Computed values

Task: estimate the r²SCAN result for the (100) surface plane of TiNbGe<sub>2</sub>Si<sub>2</sub> in C2, no. 5 (4.3 Å film).
Answer: near-Fermi-level density of states (DOS, window half-width ≈ 0.2 eV) 0.475 states/eV per atom

Q: What does r²SCAN+D3(BJ) give for a 2D form of TaPtSe<sub>5</sub> in Cmcm, no. 63 (2 layers)?
A: The near-Fermi-level density of states (DOS, window half-width ≈ 0.2 eV) is 0.213 states/eV per atom.

Q: What does r²SCAN+rVV10 give for the (100) surface of MoNiSi in Pnma (6.0 Å film)?
A: The near-Fermi-level density of states (DOS, window half-width ≈ 0.2 eV) is 0.531 states/eV per atom.

Q: What does vdW-DF-cx+SOC give for a film, in (001) orientation, of Fe<sub>3</sub>Pt<sub>2</sub> (about 9 Å thick ({100} on the underlying cubic axes), with Mn for the outermost Fe)?
A: The near-Fermi-level density of states (DOS, window half-width ≈ 0.2 eV) is 0.988 states/eV per atom, the maximum local spin moment is 3.706 Bohr magnetons and the maximum absolute m<sub>orb</sub> over all atomic sites is 0.055 Bohr magnetons.

Q: What does HISS give for the (100) surface plane of MgTaRh<sub>2</sub> in I4/mmm, no. 139 (6.3 Å film)?
A: The near-Fermi-level density of states (DOS, window half-width ≈ 0.2 eV) is 0.708 states/eV per atom.

Q: What does r²SCAN give for the (100) surface plane of BaIrSnGe in P4/nmm, no. 129 (6.3 Å film) (remark: doubtful)?
A: The near-Fermi-level density of states (DOS, window half-width ≈ 0.2 eV) is 0.493 states/eV per atom.

Q: What does SG4 give for a (101) film of Nb2Co (about 10 Å thick, with Ni for the outermost Co)?
A: The near-Fermi-level density of states (DOS, window half-width ≈ 0.2 eV) is 1.203 states/eV per atom.

Task: estimate the GGA-PBEsol result for the (10-10) surface plane of Nb<sub>4</sub>V<sub>2</sub>Mo<sub>3</sub> in P-3m1, no. 164 (7.8 Å film).
Answer: near-Fermi-level density of states (DOS, window half-width ≈ 0.2 eV) 1.119 states/eV per atom

Task: estimate the r²SCAN result for ScPdP in P-62m, no. 189.
Answer: near-Fermi-level density of states (DOS, window half-width ≈ 0.2 eV) 0.145 states/eV per atom

Q: What does HSE12+SOC give for the (001) surface plane of WMo<sub>2</sub>Si<sub>6</sub> in Fmmm, no. 69 (20.3 Å film)?
A: The near-Fermi-level density of states (DOS, window half-width ≈ 0.2 eV) is 0.130 states/eV per atom.

Task: estimate the vdW-DF result for the (010) surface of Ca6Zn5Ga in Cmmm (22.9 Å film).
Answer: near-Fermi-level density of states (DOS, window half-width ≈ 0.2 eV) 0.662 states/eV per atom

Q: What does r²SCAN+SOC give for the (100) surface plane of LaAuAgGe<sub>2</sub> in I-4m2, no. 119 (6.5 Å film)?
A: The near-Fermi-level density of states (DOS, window half-width ≈ 0.2 eV) is 0.477 states/eV per atom.

Q: What does GGA-PBEsol give for the (010) surface of Mg2La3In4 in C2/m (5.0 Å film)?
A: The near-Fermi-level density of states (DOS, window half-width ≈ 0.2 eV) is 0.981 states/eV per atom.

Task: estimate the HSE06 result for the (100) surface plane of BaPt<sub>2</sub>Ga<sub>2</sub> in P4/nmm, no. 129 (8.9 Å film).
Answer: near-Fermi-level density of states (DOS, window half-width ≈ 0.2 eV) 0.377 states/eV per atom

Task: estimate the LDA result for the (100) surface plane of NpRh<sub>2</sub>Ge<sub>2</sub> in I4/mmm, no. 139 (6.1 Å film).
Answer: near-Fermi-level density of states (DOS, window half-width ≈ 0.2 eV) 2.422 states/eV per atom, spin polarisation of the electronic states near the Fermi level 77.37 % and maximum local spin moment 3.876 Bohr magnetons

Q: What does r²SCAN give for the (001) surface of V2Mo5 in C2/m (13.6 Å film)?
A: The near-Fermi-level density of states (DOS, window half-width ≈ 0.2 eV) is 0.656 states/eV per atom.

Task: estimate the LDA result for the (10-10) surface plane of Y<sub>6</sub>AlTe<sub>2</sub> in P-62m, no. 189 (21.3 Å film).
Answer: near-Fermi-level density of states (DOS, window half-width ≈ 0.2 eV) 1.358 states/eV per atom

Q: What does MS-PBEl give for a film, in (100) orientation, of FePtNi (about 8 Å thick (on the ordered crystal's own axes), with Pd for the outermost Fe)?
A: The near-Fermi-level density of states (DOS, window half-width ≈ 0.2 eV) is 0.684 states/eV per atom, the spin polarisation of the electronic states near the Fermi level is -51.29 % and the maximum local spin moment is 3.157 Bohr magnetons.

Q: What does HSE06 give for a film, in (010) orientation, of TiPt<sub>2</sub> (about 8 Å thick, with Pd for the outermost Pt) (remark: doubtful)?
A: The near-Fermi-level density of states (DOS, window half-width ≈ 0.2 eV) is 0.516 states/eV per atom.

Q: What does HSE06 give for a film, in (101) orientation, of Ta<sub>4</sub>PtNi (about 8 Å thick)?
A: The near-Fermi-level density of states (DOS, window half-width ≈ 0.2 eV) is 0.649 states/eV per atom.

Task: estimate the MS-B86bl result for Ag<sub>3</sub>Te<sub>2</sub> in P-42<sub>1</sub>m, no. 113.
Answer: near-Fermi-level density of states (DOS, window half-width ≈ 0.2 eV) 0.766 states/eV per atom

Task: estimate the GGA-PBEsol result for the (11-20) surface plane of ordered Ta<sub>1.5</sub>Nb<sub>0.5</sub>CN in P-6m2, no. 187 (7.4 Å film).
Answer: near-Fermi-level density of states (DOS, window half-width ≈ 0.2 eV) 0.609 states/eV per atom

Q: What does SCAN+rVV10 give for the (010) surface plane of MnFe<sub>6</sub>Al<sub>5</sub> in Cmmm, no. 65 (6.0 Å film)?
A: The near-Fermi-level density of states (DOS, window half-width ≈ 0.2 eV) is 0.586 states/eV per atom, the spin polarisation of the electronic states near the Fermi level is -36.58 % and the maximum local spin moment is 2.403 Bohr magnetons.

Q: What does GGA-PBEsol give for the (101) surface of Hf4RhCu in P4/mmm (12.2 Å film)?
A: The near-Fermi-level density of states (DOS, window half-width ≈ 0.2 eV) is 0.779 states/eV per atom.